## bare GaP(110), etch step *GaF2 + F2(g) → *GaF2-F + F (on 1 P), where F is shared with Ga (F2 splitting its F-F bond; once the site has reacted with 2 F2), 1.25 nm² cell
r2SCAN+rVV10 results
remark: the molecule first splits at other atoms; the saddle covers only a later part of the step
Ga-F distance at the transition state (a bond that the reaction forms): 2.30 Å
F-F distance at the transition state (a bond that the reaction breaks): 2.82 Å